Calculated properties

tetragonal Ca2Pt4Ge3P (No. 115)
functional: DFT-r2SCAN
average Ca Bader charge: 1.46 e
average Pt Bader charge: -0.96 e
average Ge Bader charge: 0.37 e
average P Bader charge: -0.19 e

MgAu2In2 (Pmmn)
functional: DFT-r2SCAN
average Mg Bader charge: 1.61 e
average Au Bader charge: -1.32 e
average In Bader charge: 0.51 e

orthorhombic BaYbCdSb2 (No. 36)
functional: r²SCAN+rVV10
average Ba Bader charge: 1.31 e
average Yb Bader charge: 1.35 e
average Cd Bader charge: 0.09 e
average Sb Bader charge: -1.37 e

hexagonal MnNi3 (No. 194)
functional: DFT-r2SCAN
average Mn Bader charge: 0.69 e
average Ni Bader charge: -0.23 e

triclinic C14H10F2O4S2 (No. 2)
functional: r²SCAN+rVV10
average C Bader charge: 0.32 e
average H Bader charge: 0.07 e
average O Bader charge: -1.10 e
average S Bader charge: 0.32 e
average F Bader charge: -0.69 e

Y6PN2S3 (C2/m)
functional: DFT-r2SCAN
average Y Bader charge: 1.80 e
average P Bader charge: -2.00 e
average N Bader charge: -2.07 e
average S Bader charge: -1.55 e

monoclinic Y8PdZn2 (No. 12)
functional: DFT-r2SCAN
average Y Bader charge: 1.01 e
average Pd Bader charge: -3.03 e
average Zn Bader charge: -2.54 e

YbFe2Si2 (I4/mmm)
functional: DFT-r2SCAN
average Yb Bader charge: 1.44 e
average Fe Bader charge: 0.03 e
average Si Bader charge: -0.75 e

FeB-type YPt (No. 62)
functional: DFT-r2SCAN
average Y Bader charge: 1.74 e
average Pt Bader charge: -1.74 e

tetragonal Na2H2S (No. 139)
functional: DFT-r2SCAN
average Na Bader charge: 0.84 e
average H Bader charge: -0.05 e
average S Bader charge: -1.59 e

monoclinic Y6GaTe3Se2 (No. 12)
functional: r²SCAN+rVV10
average Y Bader charge: 1.67 e
average Ga Bader charge: -2.34 e
average Te Bader charge: -1.47 e
average Se Bader charge: -1.63 e

BeNiGe2O6 (C2/c)
functional: r²SCAN+U
average Be Bader charge: 1.77 e
average Ni Bader charge: 1.37 e
average Ge Bader charge: 2.51 e
average O Bader charge: -1.36 e

orthorhombic Li2SO4 (No. 63)
functional: DFT-r2SCAN
average Li Bader charge: 0.92 e
average S Bader charge: 4.08 e
average O Bader charge: -1.48 e

YCrO4F (C2/m)
functional: DFT-r2SCAN
average Y Bader charge: 2.36 e
average Cr Bader charge: 2.23 e
average O Bader charge: -0.95 e
average F Bader charge: -0.79 e

Ca2MgZn7 (P-4m2)
functional: DFT-r2SCAN
average Ca Bader charge: 1.39 e
average Mg Bader charge: 1.42 e
average Zn Bader charge: -0.60 e

triclinic KTc2Cl11 (No. 2)
functional: r²SCAN+rVV10
average K Bader charge: 0.88 e
average Tc Bader charge: 1.78 e
average Cl Bader charge: -0.40 e

tetragonal SrCoZnP (No. 129)
functional: r²SCAN+rVV10
average Sr Bader charge: 1.33 e
average Co Bader charge: 0.08 e
average Zn Bader charge: -0.44 e
average P Bader charge: -0.97 e

Heusler CeAu2In
functional: DFT-r2SCAN
average Ce Bader charge: 1.60 e
average Au Bader charge: -0.97 e
average In Bader charge: 0.35 e

orthorhombic Ba2CaBi2 (No. 36)
functional: r²SCAN+rVV10
average Ba Bader charge: 1.28 e
average Ca Bader charge: 1.34 e
average Bi Bader charge: -1.95 e

tetragonal Rb2In7Bi (No. 115)
functional: DFT-r2SCAN
average Rb Bader charge: 0.73 e
average In Bader charge: -0.15 e
average Bi Bader charge: -0.42 e

cubic perovskite CsSnI3
functional: r²SCAN+rVV10
average Cs Bader charge: 0.87 e
average Sn Bader charge: 0.96 e
average I Bader charge: -0.61 e

orthorhombic Au3Ga2 (No. 62)
functional: DFT-r2SCAN
average Au Bader charge: -0.48 e
average Ga Bader charge: 0.72 e

tetragonal Ba2AgAl3Sn4 (No. 115)
functional: DFT-r2SCAN
average Ba Bader charge: 1.27 e
average Ag Bader charge: -0.43 e
average Al Bader charge: 0.80 e
average Sn Bader charge: -1.13 e

monoclinic Pd5Pt7 (No. 12)
functional: DFT-r2SCAN
average Pd Bader charge: 0.12 e
average Pt Bader charge: -0.09 e